As3NSi3 (No. 176), (0001) biaxial strain, ε = -1.5%; DFT-PBEsol; energy relative to the unstrained cell 2.829 meV/atom; mean in-plane stress, positive in tension -1.440 GPa